We ran TASK on an O vacancy with 2 N in place of 2 O beside it near the interface of amorphous SiO2 on β-Ga2O3(-201) (1.0 Å on the β-Ga2O3 side of interface 1) (remark: one site in one model; a metastable level in HSE06; the defect moves or rebonds away from this site; includes a wider rearrangement of the stack; the same calculation in HSE06 missed its lab check) and found that its transition level above valence band of β-Ga2O3 (+2/+1) is 1.00 eV.